compound, space group, case, functional, remark, result
HfAuN, R-3m, "(10-11)-oriented surface, film 12.1 angstroms in thickness", vdW-DF-C09, doubtful: it includes the strain energy of another functional's geometry, surface energy σ 1.72 J m⁻²
LaRhPtAl2, P4/nmm, "neutral missing La atom (v_La), 30-atom simulation cell", DFT (r2SCAN), -, mean outward NN displacement Δr around the defect -0.029 Å; greatest distance moved by any host atom 0.092 Å